r2SCAN+rVV10 predicts that Sr₄PdSe₃ (No. 166) has a magnetization M of 0.00 μ_B/atom.
r2SCAN predicts that Cu₂₉O₁₆ (No. 166) has a modulus of rigidity of 4 GPa and a Young's modulus E of 12 GPa.
r2SCAN predicts that K12Hg2BiTe5 (R-3m) has an electronic contribution to the dielectric constant from r2SCAN of 4.26.
r2SCAN predicts that the RbMoSbO₆(011) surface (No. 46) has a surface energy per unit area of 0.68 J/m2.
HSE06 predicts that YCuSe₂ (No. 156) has a calculated energy band gap of 2.00 eV.
an optimally tuned hybrid (PBE-based) predicts that CaAl₂C₂ (No. 164) has a calculated Eg^dir − Eg (optimally tuned hybrid) of 1.14 eV, a tuned short-range Fock exchange fraction α of 18.5 % and a quadratic spread of the Wannier function used to tune the functional of 2.39 Å².
r2SCAN predicts that ZrZnTl (No. 194) has a modulus of rigidity of 56.9 GPa and a Young's modulus E of 144 GPa.
r2SCAN predicts that the (131) surface of LaNiGe2 (Cmcm) has an Ead (intact CH₄, r2SCAN) of -0.23 eV.